Simulation summary

| crystal | space group | case | theory | result |
|---|---|---|---|---|
| TiBiYO<sub>5</sub> | Pnma | temperature: 300 | Boltzmann equation in r2SCAN+rVV10 | r2SCAN BTE mode-averaged phonon linewidth normalized by frequency at 300 K 15.06 % |
| Sn<sub>2</sub>Mn<sub>2</sub>Tl<sub>3</sub>KTe<sub>8</sub> | P222 | temperature: 300 | Boltzmann equation in r2SCAN+rVV10 | r2SCAN BTE mode-averaged phonon linewidth normalized by frequency at 300 K 6.82 %; relative coherence contribution to the lattice thermal conductivity at 300 K (BTE, r2SCAN) 26.01 % |
| ZnBeMn2Ga4Mo3O16 | P3m1 | temperature: 300 | Boltzmann equation in r2SCAN | r2SCAN BTE mode-averaged phonon linewidth normalized by frequency at 300 K 1.42 %; relative coherence contribution to the lattice thermal conductivity at 300 K (BTE, r2SCAN) 4.02 % |
| BeB<sub>38</sub>As<sub>38</sub>Te | P3 | temperature: 300 | Boltzmann equation in r2SCAN | r2SCAN BTE mode-averaged phonon linewidth normalized by frequency at 300 K 0.03 % |
| Y2VO5 | Pnma | temperature: 300 | Boltzmann equation in r2SCAN | r2SCAN BTE mode-averaged phonon linewidth normalized by frequency at 300 K 1.70 %; relative coherence contribution to the lattice thermal conductivity at 300 K (BTE, r2SCAN) 5.79 % |
| VO(SO4) | P21/c | temperature: 300 | Boltzmann equation in r2SCAN | r2SCAN BTE mode-averaged phonon linewidth normalized by frequency at 300 K 1.27 %; relative coherence contribution to the lattice thermal conductivity at 300 K (BTE, r2SCAN) 5.90 % |
| TmCuO2 | R-3m | temperature: 300 | Boltzmann equation in r2SCAN | r2SCAN BTE mode-averaged phonon linewidth normalized by frequency at 300 K 1.44 %; relative coherence contribution to the lattice thermal conductivity at 300 K (BTE, r2SCAN) 0.48 % |
| α-Mg3Bi2 | P-3m1 | - | Boltzmann equation in r2SCAN | r2SCAN BTE mode-averaged phonon linewidth normalized by frequency at 300 K 9.79 % |
| manganese difluoride | Pa-3 | temperature: 300 | Boltzmann equation in r2SCAN | r2SCAN BTE mode-averaged phonon linewidth normalized by frequency at 300 K 5.05 %; relative coherence contribution to the lattice thermal conductivity at 300 K (BTE, r2SCAN) 18.52 % |
| CsBa2I5 | Cmcm | temperature: 300 | Boltzmann equation in r2SCAN | r2SCAN BTE mode-averaged phonon linewidth normalized by frequency at 300 K 6.87 % |
| delafossite CuScO2 | R-3m | temperature: 300 | Boltzmann equation in r2SCAN | r2SCAN BTE mode-averaged phonon linewidth normalized by frequency at 300 K 1.70 %; relative coherence contribution to the lattice thermal conductivity at 300 K (BTE, r2SCAN) 1.00 % |
| VSO<sub>4</sub> | Cmcm | temperature: 300 | Boltzmann equation in r2SCAN | r2SCAN BTE mode-averaged phonon linewidth normalized by frequency at 300 K 1.11 %; relative coherence contribution to the lattice thermal conductivity at 300 K (BTE, r2SCAN) 1.98 % |
| GaK<sub>3</sub>I<sub>6</sub> | Cmc2<sub>1</sub> | temperature: 300 | Boltzmann equation in r2SCAN | r2SCAN BTE mode-averaged phonon linewidth normalized by frequency at 300 K 18.56 % |
| LiK<sub>2</sub>AsO<sub>4</sub> | P2<sub>1</sub> | temperature: 300 | Boltzmann equation in r2SCAN | r2SCAN BTE mode-averaged phonon linewidth normalized by frequency at 300 K 8.50 % |
| radium oxide | Fm-3m | temperature: 300 | Boltzmann equation in r2SCAN | r2SCAN BTE mode-averaged phonon linewidth normalized by frequency at 300 K 15.51 % |
| Mg<sub>3</sub>Cs<sub>4</sub>Cl<sub>10</sub> | Cmce | temperature: 300 | Boltzmann equation in r2SCAN | r2SCAN BTE mode-averaged phonon linewidth normalized by frequency at 300 K 9.29 % |
| NiPtO3 | R3c | temperature: 300 | Boltzmann equation in r2SCAN | r2SCAN BTE mode-averaged phonon linewidth normalized by frequency at 300 K 0.74 %; relative coherence contribution to the lattice thermal conductivity at 300 K (BTE, r2SCAN) 0.55 % |
| Sn<sub>5</sub>AlNa | Cmc2<sub>1</sub> | - | Boltzmann equation in r2SCAN+rVV10 | r2SCAN BTE mode-averaged phonon linewidth normalized by frequency at 300 K 16.43 % |
| V<sub>2</sub>Na<sub>5</sub>KO<sub>2</sub>S<sub>6</sub> | P2<sub>1</sub> | temperature: 300 | Boltzmann equation in r2SCAN | r2SCAN BTE mode-averaged phonon linewidth normalized by frequency at 300 K 8.85 % |
| VMgS<sub>2</sub> | R-3m | temperature: 300 | Boltzmann equation in r2SCAN+rVV10 | r2SCAN BTE mode-averaged phonon linewidth normalized by frequency at 300 K 1.10 %; relative coherence contribution to the lattice thermal conductivity at 300 K (BTE, r2SCAN) 2.00 % |
| rock-salt lithium chloride | Fm-3m | temperature: 300 | Boltzmann equation in r2SCAN | r2SCAN BTE mode-averaged phonon linewidth normalized by frequency at 300 K 20.20 % |
| CoBe<sub>3</sub>S<sub>4</sub> | P-43m | temperature: 300 | Boltzmann equation in r2SCAN | r2SCAN BTE mode-averaged phonon linewidth normalized by frequency at 300 K 0.39 %; relative coherence contribution to the lattice thermal conductivity at 300 K (BTE, r2SCAN) 0.49 % |
| B2O3 | Ia-3 | temperature: 300 | Boltzmann equation in r2SCAN | r2SCAN BTE mode-averaged phonon linewidth normalized by frequency at 300 K 24.60 % |
| Cr<sub>3</sub>VSi | R3m | temperature: 300 | Boltzmann equation in r2SCAN | r2SCAN BTE mode-averaged phonon linewidth normalized by frequency at 300 K 0.10 %; relative coherence contribution to the lattice thermal conductivity at 300 K (BTE, r2SCAN) 0.00 % |